Computed values

Compound  Space group  Case  Functional  Remark  Defect formation enthalpy ΔH_f [eV]
Hf2FeIr  P4/mmm, no. 123  neutral Fe vacancy, 32-atom supercell, referenced to the pure elements  DFT-PBEsol  -  0.83
Ga4Se3S  Pmn21, no. 31  neutral Se vacancy (site 2 of 3), 32-atom supercell, referenced to the pure elements  MACE-MPA-0+D3(BJ) (machine-learned potential)  -  2.77
SnGe5Si2  Pmm2  neutral Ge vacancy (next to 3 Ge and 1 Si), 32-atom cell, from the pure elements  MACE-MPA-0 (machine-learned potential)  -  1.96
Co2Ni2InSb  P-6m2, no. 187  neutral In-on-Co antisite, 36-atom supercell, referenced to the pure elements  PET-OMat-S (machine-learned potential)  not the ground state  0.30
TaSi7C8  Cm  neutral Ta-on-Si antisite (site 7 of 7), 32-atom cell, from the pure elements  vdW-DF-cx  doubtful: it includes the strain energy of another functional's geometry  2.94
Nb6InS8  P3, no. 143  neutral S vacancy (site 2 of 4), 30-atom supercell, referenced to the pure elements  DFT-PBEsol  -  3.31
Hf2MnIr  Fm-3m, no. 225  neutral Hf vacancy, 32-atom supercell, referenced to the pure elements  AM05  doubtful: it includes the strain energy of another functional's geometry  4.69
Li2MgMnF6  R3, no. 146  neutral Mg vacancy, 40-atom supercell, referenced to the pure elements  hybrid DFT (HSE06)  doubtful: it includes the strain energy of another functional's geometry  7.64
TaNbP2  Pc, no. 7  neutral P self-interstitial, 32-atom supercell, referenced to the pure elements  vdW-DF3-opt2  doubtful: it includes the strain energy of another functional's geometry  3.73
LaAgIn5  P4/mmm, no. 123  neutral In self-interstitial, 28-atom supercell, referenced to the pure elements  hybrid DFT (HSE06)  doubtful: it includes the strain energy of another functional's geometry  0.69
Ni7Sn  Fm-3m, no. 225  neutral Ni vacancy (next to 12 Ni), 32-atom cell, Sn-rich growth conditions  SevenNet-0 (machine-learned potential)  -  1.19
SrRh6SbAs3  P-6m2, no. 187  neutral Rh vacancy (4-fold site), 33-atom supercell, referenced to the pure elements  MACE-MPA-0 (machine-learned potential)  -  0.66
KNaPb2Br6  R3, no. 146  neutral Br-on-Pb antisite (site 2 of 2), 30-atom supercell, referenced to the pure elements  hybrid DFT (HSE06)  doubtful: it includes the strain energy of another functional's geometry  4.43
Sr14CaMg  P4/mmm  neutral Sr vacancy (site 2 of 5), 32-atom cell, from the pure elements  DFT-PBEsol  -  1.01
TiSnTaS6  Cm  neutral S vacancy (next to 1 Ta and 2 Ti), 27-atom cell, from the pure elements  r²SCAN+D3(BJ)  -  2.83
CuTe2Se2  P-1  neutral Te vacancy, 30-atom cell, from the pure elements  DFT (LDA)  doubtful: it includes the strain energy of another functional's geometry  0.77